1. CoAu2AgIn (P3m1): GGA-PBEsol lattice constant a 4.329 Å, lattice constant c 5.518 Å, density 12.53 g/cm³, mean distance to the nearest neighbour 2.648 Å
2. NpNi<sub>2</sub>Si<sub>2</sub> (I4/mmm): HSE theoretical band gap 0.00 eV
3. Co6Al5Ga3 (Pm), Pm order with 50% unlike pairs: LDA density of states within about 0.4 eV of the Fermi level 0.703 states/eV per atom
4. Na<sub>2</sub>Nb<sub>2</sub>Se<sub>3</sub>Te (P3m1): GGA-PBEsol (remark: doubtful) static permittivity 14.9
5. Na2FeRuS6 (R-3): GGA-PBEsol energy of formation -0.31 eV per atom
6. L12 Ni3Fe (Pm-3m), +4.5% biaxial strain in the (111) plane, other dimensions held: GGA-PBEsol (remark: doubtful) mean Fermi velocity 3.059 10⁵ m/s
7. TiMnFePt (Pmmm), -2.4% uniaxial strain along [001]: r²SCAN (remark: doubtful) density of states within about 0.2 eV of the Fermi level 0.598 states/eV per atom, mean Fermi velocity 3.008 10⁵ m/s, spin polarisation near the Fermi level -80.52 %, largest spin moment on one atom 3.579 μB, energy relative to the unstrained cell 1.181 meV/atom, uniaxial stress, positive in tension -0.797 GPa
8. HfMoCN (R3m): r²SCAN volume 11.1 Å³ per atom
9. NiLiAs (F-43m): mBEEF density of states within about 0.2 eV of the Fermi level 0.533 states/eV per atom, mean Fermi velocity 6.897 10⁵ m/s
10. Cs<sub>2</sub>AgSiBr<sub>5</sub>Cl (I4mm): r²SCAN energy of formation -1.31 eV per atom
11. C<sub>4</sub>H<sub>8</sub>N<sub>2</sub>S<sub>2</sub> (C2/c), at 2 GPa: HISS mean electron mass 1.15 electron masses
12. ordered Ta<sub>2.5</sub>Nb<sub>2.5</sub>Mn (Pmm2), Pmm2 order with 34% unlike pairs: MACE-MPA-0 (machine-learned potential) energy of formation -0.03 eV per atom
13. CsRbIrCl<sub>4</sub>Br<sub>2</sub> (I-4m2): PET-OMat-S (machine-learned potential) (remark: without LO-TO splitting) top optical phonon 310 cm⁻¹
14. LuAuSi (P-6m2): MS0 density of states within about 0.2 eV of the Fermi level 0.204 states/eV per atom
15. Ba2CaNbSe6 (C2/m): r²SCAN density 5.010 g/cm³, mean distance to the nearest neighbour 2.738 Å, lattice constant a 12.97 Å, lattice constant b 6.892 Å, lattice constant c 8.012 Å, β of the conventional cell 125.3 °
16. C20H10Cl8O4 (P-1): HSE06+D3(BJ) (remark: doubtful: it includes the strain energy of another functional's geometry) energy of formation -0.22 eV per atom
17. BiGaTeO<sub>6</sub> (P312): PET-OMAD-S+D3(BJ) (machine-learned potential) lowest optical phonon at the zone centre (negative if imaginary) 103.0 cm⁻¹
18. CaLuCuS<sub>3</sub> (Cmcm): r²SCAN density 5.193 g/cm³, mean distance to the nearest neighbour 2.463 Å, lattice constant a 3.806 Å, lattice constant b 12.57 Å, lattice constant c 10.02 Å, mean distance from the Lu site to its 6 nearest neighbours 2.692 Å
19. C<sub>2</sub>H<sub>3</sub>AuClN (P2<sub>1</sub>/m), at 1 GPa: HSE06+D3(BJ) theoretical smallest direct gap 4.551 eV
20. CaInCl<sub>6</sub> (Fm-3m): PET-MAD-S 1.6 (machine-learned potential) (remark: without LO-TO splitting) top optical phonon 313 cm⁻¹
21. RhGa<sub>2</sub> (P4/mmm): GGA-PBEsol density of states within about 0.2 eV of the Fermi level 0.465 states/eV per atom, mean Fermi velocity 6.834 10⁵ m/s
22. BaErP<sub>2</sub>O<sub>8</sub> (P-3m1): MACE-MPA-0 (machine-learned potential) elastic constant C44 25.64 GPa, Poisson's ratio (Hill average) 0.334, longitudinal speed of sound in a polycrystal 4.776 km/s, transverse speed of sound in a polycrystal 2.384 km/s, elastic Debye temperature 311.5 K
23. Hg6TeS3Se2, sheet: HSE06@PBE theoretical smallest direct gap 0.945 eV
24. Mg<sub>2</sub>Zn<sub>2</sub>S<sub>3</sub>Te (R3m): PET-OMat-S (machine-learned potential) energy of formation -0.90 eV per atom
25. Nb2Ni7 (C2/m): MACE-MPA-0 (machine-learned potential) lowest optical phonon at the zone centre (negative if imaginary) -40.95 cm⁻¹
26. MgV4Co5 (P4/mmm): r²SCAN energy of formation -0.14 eV per atom
27. Ba4Hf3O10 (I4/mmm), -1% uniaxial strain along [001]: GGA-PBEsol mean electron mass 0.49 electron masses
28. Nb<sub>4</sub>W<sub>3</sub>Mo<sub>2</sub> (P-3m1): LDA volume 15.9 Å³ per atom
29. DyKTe₂ (R-3m, No. 166): LDA density of states within about 0.2 eV of the Fermi level 4.254 states/eV per atom, mean Fermi velocity 0.226 10⁵ m/s, spin polarisation near the Fermi level -97.91 %, largest spin moment on one atom 4.738 μB
30. Ba<sub>2</sub>ScBiO<sub>6</sub> (R-3): r²SCAN volume 14.8 Å³ per atom
31. Ba<sub>3</sub>Fe<sub>2</sub>PbO<sub>9</sub> (P-3m1): PBEsol+DMFT (remark: not the ground state) largest lasting moment of a d shell in the paramagnet 3.812 μB, largest instantaneous moment of a d shell 3.969 μB
32. La3AsS3 (P21/m), -1.6% uniaxial strain along [001]: r²SCAN energy relative to the unstrained cell 1.791 meV/atom, uniaxial stress, positive in tension -1.235 GPa